Calculated properties

- WMoRh2 [P4/mmm]: r²SCAN resistivity–mean free path product in the basal plane 7.074 10⁻¹⁶ Ω m², (ρλ)_c 9.099 10⁻¹⁶ Ω m²
- CaCu₃Si (calcium copper silicide) [#107]: GGA-PBEsol resistivity–mean free path product in the basal plane 11.31 10⁻¹⁶ Ω m², (ρλ)_c 11.05 10⁻¹⁶ Ω m², isotropic Poisson ratio (VRH) 0.372, polycrystalline longitudinal sound velocity 4.893 km s⁻¹, transverse wave speed cT in a polycrystalline solid 2.207 km s⁻¹, Debye temperature (elastic) 294.8 K